At the rev-vdW-DF2 level, solid Al2Mg(acac)4(OiPr)4 (molecular crystal, space group Ccce, 2 formula units per primitive cell) (remark: this method missed its lab check on differences between like compounds; melting and decomposition are ignored; this method overstates metal-organics' vapor pressures, on average over tenfold; this functional's sublimation energies depend on the pseudopotentials) shows a log₁₀[p_vap(25 °C)/Pa] of -11.9, a log₁₀[p_vap(200 °C)/Pa] of 0.2, a log₁₀[p_vap(250 °C)/Pa] of 2.2, a log₁₀[p_vap(300 °C)/Pa] of 3.8 and a T_sub at a vapor pressure of 1 Torr of 522 K.
According to PBE0-D4//rev-vdW-DF2, solid Mn(C2H12B2N)2 (C2H12B2N has SMILES [BH3-][N+]([BH3-])(C)C) (molecular crystal in the I-42d structure, primitive cell of 4 formula units) (remark: the same calculation in rev-vdW-DF2 missed its lab check on differences between like compounds; melting and decomposition are ignored; this method overstates metal-organics' vapor pressures, on average over tenfold) has a log₁₀[p_vap(25 °C)/Pa] of 0.7, a log₁₀[p_vap(50 °C)/Pa] of 1.9, a log₁₀[p_vap(100 °C)/Pa] of 3.7, a log₁₀[p_vap(150 °C)/Pa] of 5.0 and a T_sub at a vapor pressure of 1 Torr of 330 K.
According to r2SCAN+rVV10//rev-vdW-DF2, solid C6H18AsCl2NSi2 (SMILES C[Si](C)(C)N([As](Cl)Cl)[Si](C)(C)C) (molecular crystal in the P-1 structure, primitive cell of 2 formula units) (remark: the same calculation in rev-vdW-DF2 missed its lab check on differences between like compounds; melting and decomposition are ignored) has a log₁₀[p_vap(25 °C)/Pa] of -0.1, a log₁₀[p_vap(50 °C)/Pa] of 1.2, a log₁₀[p_vap(100 °C)/Pa] of 3.1, a log₁₀[p_vap(150 °C)/Pa] of 4.6 and a T_sub at a vapor pressure of 1 Torr of 346 K.
According to r2SCAN+rVV10//rev-vdW-DF2, solid Ga2(C7H17N2O)2(Me)4 (C7H17N2O has SMILES CN(C)CC([O-])CN(C)C) (molecular crystal, s.g. P-1, 1 formula unit per primitive cell, hypothetical, indium-analogue packing, disorder resolved into an ordered model) (remark: the same calculation in rev-vdW-DF2 missed its lab check on differences between like compounds; melting and decomposition are ignored) has a log₁₀[p_vap(25 °C)/Pa] of -4.3, a log₁₀[p_vap(75 °C)/Pa] of -1.3, a log₁₀[p_vap(125 °C)/Pa] of 1.0, a log₁₀[p_vap(175 °C)/Pa] of 2.8 and a T_sub at a vapor pressure of 1 Torr of 428 K.
At the r2SCAN+rVV10//rev-vdW-DF2 level, solid Re(Me)4O (molecular crystal, space group C2/c, 2 formula units per primitive cell) (remark: the same calculation in rev-vdW-DF2 missed its lab check on differences between like compounds; melting and decomposition are ignored) shows a log₁₀[p_vap(-50 °C)/Pa] of -2.5, a log₁₀[p_vap(0 °C)/Pa] of 0.6, a log₁₀[p_vap(25 °C)/Pa] of 1.8, a log₁₀[p_vap(50 °C)/Pa] of 2.8 and a T_sub at a vapor pressure of 1 Torr of 306 K.
At the rev-vdW-DF2 level, solid Tm(C2H12B2N)3(thf) (C2H12B2N has SMILES [BH3-][N+]([BH3-])(C)C) (molecular crystal in the P21/c structure, primitive cell of 4 formula units) (remark: this method missed its lab check on differences between like compounds; melting and decomposition are ignored; this method overstates metal-organics' vapor pressures, on average over tenfold; this functional's sublimation energies depend on the pseudopotentials) shows a log₁₀[p_vap(25 °C)/Pa] of -9.4, a log₁₀[p_vap(200 °C)/Pa] of 0.6, a log₁₀[p_vap(250 °C)/Pa] of 2.2, a log₁₀[p_vap(300 °C)/Pa] of 3.6 and a T_sub at a vapor pressure of 1 Torr of 519 K.
According to rev-vdW-DF2, solid Nb2(OiPr)8(OMe)2 (hypothetical molecular solid isotypic with the tantalum analogue, P-1, Z(primitive) = 1) (remark: this method missed its lab check on differences between like compounds; melting and decomposition are ignored; this method overstates metal-organics' vapor pressures, on average over tenfold; a very soft mode may overstate the entropy and pressure; this functional's sublimation energies depend on the pseudopotentials) has a log₁₀[p_vap(25 °C)/Pa] of -4.0, a log₁₀[p_vap(75 °C)/Pa] of -0.5, a log₁₀[p_vap(125 °C)/Pa] of 2.1, a log₁₀[p_vap(175 °C)/Pa] of 4.1 and a T_sub at a vapor pressure of 1 Torr of 399 K.
According to PBE0-D4//rev-vdW-DF2, solid Os(C5Me5)H5 (molecular crystal, space group P21212, 4 formula units per primitive cell) (remark: the same calculation in rev-vdW-DF2 missed its lab check on differences between like compounds; melting and decomposition are ignored; this method overstates metal-organics' vapor pressures, on average over tenfold; a very soft mode may overstate the entropy and pressure) has a log₁₀[p_vap(25 °C)/Pa] of 1.0, a log₁₀[p_vap(50 °C)/Pa] of 2.1, a log₁₀[p_vap(100 °C)/Pa] of 3.8, a log₁₀[p_vap(150 °C)/Pa] of 5.1 and a T_sub at a vapor pressure of 1 Torr of 324 K.